Computed values

amorphous oxide of In and Zn in the atomic ratio 1:1, O atom (bonded to 1 In and 3 Zn at 1.95 to 2.36 Å), defect-free, quenched sample 1
functional: r2SCAN with semicore states
remark: such values missed their lab check; a learned potential made the glass
¹⁷O quadrupole coupling C_Q (eQV_zz/h): -1.51 MHz

monoclinic ZrO2 (P21/c) alloyed with Gd and Nb at 6.25% and 6.25% of the metal sites, respectively, stress-free, one quasi-random Zr28Gd2Nb2O64 cell
functional: r2SCAN
remark: not checked against measurements
smallest pseudocubic lattice constant: 5.164 Å
intermediate edge length of the pseudocubic cell: 5.238 Å
largest of the three pseudocubic cell lengths: 5.342 Å

4H-carborundum, Ni_{Si}, 4H polytype, charge -2, spin 1, on the hexagonal site of Si, about C3v symmetry, nucleus: Si with 4 C at 1.81 to 1.91 Å, 3.05 Å from the atom with the most spin, mean of 3 alike
functional: HSE06
remark: the isotropic part lacks core polarization
²⁹Si isotropic hyperfine coupling constant: -7.74 MHz
silicon-29 dipolar hyperfine coupling constant (A∥ − A_iso)/2: -0.79 MHz

NiAl (nickel monoaluminide) (space group Pm-3m, no. 221), randomly distributed C interstitials, 11.8 per 100 lattice sites, begun on the site that a learned potential chose, atoms at rest, averaged over directions
functional: PBEsol + Kubo-Greenwood
remark: not checked against measurements; the interstitials may not be on their most stable site; another site could change it twofold or more; many interstitials left their starting site; many defects may have changed form on relaxing; a cell changed shape, which a film might not allow
residual resistivity ρ0: 148 μΩ cm
specific residual resistivity of the defects ρ0/c: 13 μΩ cm per % of sites

wurtzite gallium mononitride, Ag_{Ga}, net spin 2 μB at charge 0 and 1 μB at charge -1
functional: r2SCAN
remark: this method missed its lab check
(0/-) acceptor level above the valence band: 0.88 eV
(0/-) acceptor level below the conduction band: 1.48 eV

rutile germanium(IV) oxide, Va_{Ge}-As_{Ge} associate, in its lowest form at each charge
functional: DD-r2SCAN
remark: the supercell may bias an open shell's anisotropy; not checked against measurements
formation energy shift per percent of tensile biaxial (001) strain, q = -2, at EF = EV: -169 meV/%
rate of change of the formation energy with uniaxial-stress tensile strain along [100], q = -2, Fermi energy at the valence band edge, lowest value over orientations: -56 meV/%
strain coefficient of the formation energy (tension positive) for uniaxial loading along [100] with free lateral relaxation, most positive over orientations, charge -2, Fermi level at EV: -32 meV/%

interstitially incorporated Ir in amorphous Ti42C17N41, relaxed from the largest voids, mean over sites
functional: r2SCAN
remark: not checked against measurements; a learned potential made the glass
E_sol (ref. bulk Ir): 0.73 eV

the gas-phase ion-pair formation e⁻ + MoF2(NH2) → MoF(NH2)⁺ + F⁻ + e⁻
functional: r2SCAN-D4//ωB97X-D3(BJ)
remark: not checked against measurements
thermodynamic threshold energy at 0 K: 9.88 eV

gas-phase ion-pair formation e⁻ + GeMe3(O2CH) → GeMe3⁺ + O2CH⁻ + e⁻
functional: B2GP-PLYP-D3(BJ)//ωB97X-D3(BJ)
remark: not checked against measurements
thermodynamic threshold energy at 0 K: 7.39 eV

As2Se3 (diarsenic triselenide) (space group C2/m, no. 12), Zn_{i}
functional: HSE06
nearest-neighbour Zn–Se distance, charge state +2: 2.63 Å
nearest-neighbour Zn–As distance, charge state 0: 2.41 Å

HfCl3 + HCl abstraction channel of the gas-phase H + HfCl4 reaction
functional: CCSD(T)//ωB97X-D3(BJ)
remark: the same calculation in ωB97M-V missed its lab check on transition metals' reaction enthalpies; strong spin-orbit coupling is left out
ΔH_rxn at 298 K: 70.1 kJ/mol

amorphous InGaZnO4 with 6.9 OH per nm², etch step *In + *OH + HF(g) → *In-F + H2O(g) (HF turning OH into H2O, with its F going to In), 1.16 nm² cell
functional: r2SCAN+rVV10
remark: one patch of a glass that a learned potential made; the saddle covers only a later part of the step; the surface is metastable, as it has a lower form
r(In-F) at the TS, bond formed: 2.61 Å
r(O-H) at the TS, bond formed: 1.00 Å
F-H separation at the saddle point (bond broken in the reaction): 1.56 Å
O-In separation at the saddle point (bond broken in the reaction): 2.22 Å
O-Zn separation at the saddle point (bond broken in the reaction): 3.53 Å
lower bound on the imaginary frequency of the transition state: 65 cm-1

monoclinic hafnium(IV) oxide (space group P2_1/c, no. 14), Mo_{i}, net spin 2 μB at charge +2 and 1 μB at charge +1, in a metastable form at charge +1
functional: r2SCAN
remark: this method missed its lab check
(2+/+) double donor level above the valence band: 2.77 eV
(2+/+) double donor level below the conduction band: 1.82 eV

α-quartz SiO2 (space group P3221), Al on Si's site, net spin 2 μB at charge +1 and 1 μB at charge 0
functional: DD-r2SCAN
(+/0) donor level above the valence band: 1.86 eV
(+/0) donor level below the conduction band: 8.73 eV

the product complex of the gas-phase protolysis SiCl(CH3)3 + N2H4 → Si(CH3)3(NHNH2) + HCl, singlet
functional: ωB97M-V//ωB97X-D3(BJ)
remark: not checked against measurements
H − H(separated reactants) at 298 K: 19.9 kJ/mol

polar Pca2_1 Hf0.5Zr0.5O2(001) slab between the Ti faces of two TiN(111) electrodes shorted together, 8 cation planes thick, ordered alloy, rock-salt TiN strained to fit the film, abrupt single-domain model, polarization counted from cubic fluorite, with 1/6 O removed for each outermost cation at its top interface
functional: RPBE on r2SCAN+rVV10 geometries
remark: not checked against measurements; a band edge is near the Fermi level in r2SCAN+rVV10, so carriers may spill into the film; such voltages were far off in lab checks, mostly with the wrong sign
internal bias voltage at zero displacement field (top minus bottom electron barrier height): -0.12 V